First-principles data

[r²SCAN+rVV10] SnWO4 (010) (Pnna) with a PdCoO2 (0001) (R-3m) overlayer: shortest distance across = 2.10 Å, interface dipole = 3.80 eV
[r²SCAN+rVV10] AlAs (110) (F-43m) with a ZrSi2 (021) (Cmcm) overlayer: shortest distance across = 2.34 Å, interface dipole = 0.47 eV